Simulation summary

At the r²SCAN level, Hf6IrSb2 (P-62m) shows an energy given off on taking up solid Mg of 0.00 eV per Mg atom and a mass that the first step takes up as Mg of 0.0 %.